Computed values

PET-MAD-S 1.6 (machine-learned potential) gives Nb3RuN4 (P-3m1) a shear modulus (Hill average) of 164.7 GPa, a Young's modulus (Hill average) of 411.8 GPa, an elastic constant C11 of 409.0 GPa, an elastic constant C12 of 186.9 GPa, an elastic constant C13 of 163.6 GPa and an elastic constant C33 of 670.8 GPa. PET-OMAD-S (machine-learned potential) predicts that ordered CdS0.75Te0.25 (Cm) has a shear modulus (Hill average) of 15.48 GPa, a Young's modulus (Hill average) of 42.31 GPa, a Poisson's ratio (Hill average) of 0.367, a longitudinal speed of sound in a polycrystal of 3.764 km/s, a transverse speed of sound in a polycrystal of 1.726 km/s and an elastic Debye temperature of 193.3 K. MACE-MPA-0 (machine-learned potential) gives ZrIr2Ga (I4/mmm) a shear modulus (Hill average) of 75.78 GPa, a Young's modulus (Hill average) of 203.9 GPa, an elastic constant C11 of 283.7 GPa, an elastic constant C12 of 196.7 GPa, an elastic constant C13 of 186.8 GPa and an elastic constant C33 of 275.1 GPa. PET-MAD-S 1.6 (machine-learned potential) gives Rh2CdSn3 (Fmmm) a shear modulus (Hill average) of 23.78 GPa, a Young's modulus (Hill average) of 65.93 GPa, a Poisson's ratio (Hill average) of 0.386, a longitudinal speed of sound in a polycrystal of 3.843 km/s, a transverse speed of sound in a polycrystal of 1.655 km/s and an elastic Debye temperature of 200.2 K. DFT-PBEsol predicts that In3BiTe4 (I4/mmm) has a shear modulus (Hill average) of 13.32 GPa, a Young's modulus (Hill average) of 36.39 GPa, an elastic constant C11 of 83.52 GPa, an elastic constant C12 of 34.15 GPa, an elastic constant C13 of 27.14 GPa and an elastic constant C33 of 68.70 GPa. MACE-MPA-0 (machine-learned potential) predicts that Ba3La4O9 (R3) has a shear modulus (Hill average) of 29.91 GPa, a Young's modulus (Hill average) of 80.29 GPa, an elastic constant C11 of 137.8 GPa, an elastic constant C12 of 74.71 GPa, an elastic constant C13 of 47.42 GPa and an elastic constant C33 of 148.7 GPa. PET-MAD-S 1.6 (machine-learned potential) predicts that InGaAl4N3P3 (Cm) has a shear modulus (Hill average) of 64.35 GPa, a Young's modulus (Hill average) of 163.5 GPa, a highest zone-centre vibration of the computed cell of 697.6 cm⁻¹, an energy of mixing from Ga2Al4N3P3 and In2Al4N3P3 in the Cm structure of -2.679 meV/atom, a Poisson's ratio (Hill average) of 0.270 and a Vickers hardness (empirical estimate) of 9.718 GPa. DFT-PBEsol gives BaO (F-43m) a shear modulus (Hill average) of 9.78 GPa, a Young's modulus (Hill average) of 27.67 GPa, an energy relative to the rocksalt structure of 66.31 meV/atom, a Poisson's ratio (Hill average) of 0.415 and a longitudinal speed of sound in a polycrystal of 3.649 km/s. Measurements on BaO (rock salt, Fm-3m) find a shear modulus of 35.37 GPa (298 K, adiabatic, Hill average of single-crystal constants, ultrasonic pulse), a Poisson's ratio of 0.282 (280 K, adiabatic, Hill average of single-crystal constants, ultrasonic pulse) and a longitudinal speed of sound of 4.523 km/s (298 K, adiabatic, Hill average of single-crystal constants, ultrasonic pulse).